{"compound": "orthorhombic AlGa2N3", "space_group": "Imm2, #44", "system": "neutral Ga-site vacancy (VGa), 30-atom host supercell, chemical potentials taken from the elemental phases", "method": "r2SCAN", "formation energy [eV]": 7.42}
{"compound": "TaSSe", "space_group": "P63mc", "system": "neutral Ta vacancy, 24-atom cell, from the pure elements", "method": "LDA", "remark": "doubtful: it includes the strain energy of another functional's geometry", "formation energy [eV]": 4.70}
{"compound": "rock-salt ScN", "space_group": "Fm-3m", "system": "neutral N vacancy, 32-atom cell, Sc-rich", "method": "LDA", "remark": "doubtful: it includes the strain energy of another functional's geometry", "formation energy [eV]": -0.67}
{"compound": "trigonal Ge3Si", "space_group": "P3m1, #156", "system": "neutral Ge-site vacancy (VGe) (site 5 of 9), 36-atom supercell, Ge-rich conditions", "method": "r2SCAN", "remark": "doubtful: it includes the strain energy of another functional's geometry", "formation energy [eV]": 3.17}
{"compound": "hexagonal In2Bi", "space_group": "P63/mmc, #194", "system": "neutral Bi-site vacancy (VBi), 36-atom supercell, In-rich conditions", "method": "PET-MAD-S 1.6 (machine-learned potential)", "formation energy [eV]": 0.71}
{"compound": "Sc5Al2N7", "space_group": "C2/m", "system": "neutral Al-on-Sc antisite (site 3 of 3), 42-atom cell, from the pure elements", "method": "BLYP", "remark": "doubtful: it includes the strain energy of another functional's geometry", "formation energy [eV]": 1.50}
{"compound": "spinel dizinc stannate", "system": "neutral Sn-site vacancy (VSn), 28-atom host supercell, chemical potentials taken from the elemental phases", "method": "r2SCAN", "formation energy [eV]": 9.30}
{"compound": "trigonal Sn3SiGe4", "space_group": "P3m1, #156", "system": "neutral Ge-site vacancy (VGe) (site 3 of 4), 32-atom host supercell, chemical potentials taken from the elemental phases", "method": "SevenNet-l3i5 (machine-learned potential)", "formation energy [eV]": 0.96}
{"compound": "orthorhombic SnGe7", "space_group": "Pmm2, #25", "system": "neutral Sn antisite on the Ge site (SnGe) (site 3 of 7), 32-atom supercell, Sn-rich conditions", "method": "MACE-MPA-0 (machine-learned potential)", "formation energy [eV]": 0.29}
{"compound": "trigonal WMoS3Se", "space_group": "P3m1, #156", "system": "neutral W-site vacancy (VW), 24-atom host supercell, chemical potentials taken from the elemental phases", "method": "PBE", "remark": "doubtful: it includes the strain energy of another functional's geometry", "formation energy [eV]": 6.10}
{"compound": "orthorhombic ZrTiAl2Sb2", "space_group": "F222, #22", "system": "neutral Ti antisite on the Sb site (TiSb), 36-atom host supercell, chemical potentials taken from the elemental phases", "method": "r2SCAN", "remark": "doubtful: it includes the strain energy of another functional's geometry", "formation energy [eV]": 0.51}
{"compound": "tetragonal ThCr2Si2", "space_group": "I4/mmm, #139", "system": "neutral H interstitial (H_i), 25-atom host supercell, chemical potentials taken from the elemental phases", "method": "SevenNet-0 (machine-learned potential)", "formation energy [eV]": -0.53}
{"compound": "rhombohedral Mg2GaAl3O8", "space_group": "R-3m, #166", "system": "neutral Al-site vacancy (VAl), 28-atom host supercell, chemical potentials taken from the elemental phases", "method": "SevenNet-0 (machine-learned potential)", "formation energy [eV]": 11.72}
{"compound": "orthorhombic cadmium diphosphide", "system": "neutral Cd-site vacancy (VCd), 24-atom supercell, Cd-rich conditions", "method": "PET-OMat-S (machine-learned potential)", "formation energy [eV]": 1.63}
{"compound": "MgAl2O4 spinel", "space_group": "Fd-3m", "system": "neutral Al vacancy, 28-atom cell, from the pure elements", "method": "SevenNet-0 (machine-learned potential)", "formation energy [eV]": 11.74}
{"compound": "ZrAl3-type Pd3Tl", "system": "neutral H interstitial (H_i), 32-atom supercell, Pd-rich conditions", "method": "PBEsol", "formation energy [eV]": -0.61}
{"compound": "CdI2-type hafnium disulphide", "system": "neutral interstitial S (S_i), (0001) biaxial strain ε = -3%, 27-atom cell, Hf-rich limit", "method": "vdW-DF2", "remark": "doubtful: it includes the strain energy of another functional's geometry", "formation energy [eV]": 6.15}
{"compound": "monoclinic zinc metasilicate (ZnSiO3)", "space_group": "Cm, #8", "system": "neutral O-site vacancy (VO) (site 4 of 6), 40-atom host supercell, chemical potentials taken from the elemental phases", "method": "MACE-MPA-0 (machine-learned potential)", "remark": "doubtful: the cells may differ in a second way, such as a distortion that only some of them made, so their differences needn't come from the stated change", "formation energy [eV]": 5.74}
{"compound": "trigonal Ga3PAsSb", "space_group": "P3m1, #156", "system": "neutral Sb-site vacancy (VSb), 24-atom host supercell, chemical potentials taken from the elemental phases", "method": "PBEsol", "formation energy [eV]": 1.90}
{"compound": "trigonal AlGaN2", "space_group": "P3m1, #156", "system": "neutral Al antisite on the Ga site (AlGa) (site 2 of 2), 32-atom host supercell, chemical potentials taken from the elemental phases", "method": "MS2", "remark": "doubtful: it includes the strain energy of another functional's geometry", "formation energy [eV]": -2.19}
{"compound": "cubic yttrium mononitride (YN)", "space_group": "F-43m, #216", "system": "neutral N-site vacancy (VN), 32-atom supercell, Y-rich conditions", "method": "PBE", "formation energy [eV]": 0.72}
{"compound": "rhombohedral GeSb2Se4", "space_group": "R3m, #160", "system": "neutral Ge-site vacancy (VGe), 28-atom host supercell, chemical potentials taken from the elemental phases", "method": "vdW-DF-cx", "remark": "doubtful: it includes the strain energy of another functional's geometry", "formation energy [eV]": 1.68}
{"compound": "trigonal CdHg2SeTe2", "space_group": "P3m1, #156", "system": "neutral Cd-site vacancy (VCd), 24-atom host supercell, chemical potentials taken from the elemental phases", "method": "revPBE+D3(BJ)", "remark": "doubtful: it includes the strain energy of another functional's geometry", "formation energy [eV]": 2.31}
{"compound": "trigonal MgZnO2", "space_group": "P3m1, #156", "system": "neutral Mg-site vacancy (VMg) (site 1 of 3), 48-atom host supercell, chemical potentials taken from the elemental phases", "method": "r2SCAN+rVV10", "remark": "doubtful: it includes the strain energy of another functional's geometry", "formation energy [eV]": 8.38}
{"compound": "hexagonal WSSe", "space_group": "P-6m2, #187", "system": "neutral S-site vacancy (VS) (site 1 of 2), 48-atom host supercell, chemical potentials taken from the elemental phases", "method": "PBE", "remark": "doubtful: it includes the strain energy of another functional's geometry", "formation energy [eV]": 3.08}
{"compound": "monoclinic HfSi3O8", "space_group": "C2/m, #12", "system": "neutral Hf antisite on the Si site (HfSi) (site 1 of 2), 24-atom host supercell, chemical potentials taken from the elemental phases", "method": "MACE-MPA-0 (machine-learned potential)", "formation energy [eV]": -1.19}
{"compound": "ZrNCl", "system": "neutral Zr vacancy in a sheet, 24-atom cell, from the pure elements", "method": "PBEsol", "formation energy [eV]": 12.48}
{"compound": "orthorhombic Ta2CuAl", "space_group": "Pmmm, #47", "system": "neutral O interstitial (O_i), 32-atom host supercell, chemical potentials taken from the elemental phases", "method": "PBE", "remark": "doubtful: it includes the strain energy of another functional's geometry", "formation energy [eV]": -1.58}
{"compound": "Ba2AlSb", "space_group": "Amm2", "system": "neutral Ba interstitial, 32-atom cell, from the pure elements", "method": "PET-MAD-S 1.6 (machine-learned potential)", "formation energy [eV]": 1.92}
{"compound": "rhombohedral Zr3Si3N8", "space_group": "R3, #146", "system": "neutral F interstitial (F_i), 28-atom host supercell, chemical potentials taken from the elemental phases", "method": "PBE", "remark": "doubtful: it includes the strain energy of another functional's geometry", "formation energy [eV]": -1.78}
{"compound": "Pb2SSe", "space_group": "P3m1", "system": "neutral Se-on-S antisite, 36-atom cell, from the pure elements", "method": "AM05", "remark": "doubtful: it includes the strain energy of another functional's geometry", "formation energy [eV]": -0.14}
{"compound": "hexagonal YAuO2", "space_group": "P63/mmc, #194", "system": "neutral Au-site vacancy (VAu), biaxially strained by -1.5% in the (0001) plane, supercell of 32 atoms, pure-element chemical potentials", "method": "SevenNet-0 (machine-learned potential)", "formation energy [eV]": -0.04}